{"formula": "rhombohedral ordered In0.5Al0.5P", "sg": "R3m, rhombohedral", "case": "+2.4% uniaxial strain along [11-20]", "xc": "GFN1-xTB (tight binding)", "volume per atom [Å3/atom]": 24.1}
{"formula": "Pb2ZrSnO6", "sg": "Fm-3m", "xc": "PBEsol", "volume per atom [Å3/atom]": 13.9}
{"formula": "AsNbO4", "sg": "Cmmm", "xc": "r²SCAN", "volume per atom [Å3/atom]": 12.0}
{"formula": "tetragonal FeMnCdPb", "sg": "P4mm, tetragonal", "case": "at 1.5 GPa", "xc": "PBEsol", "volume per atom [Å3/atom]": 17.1}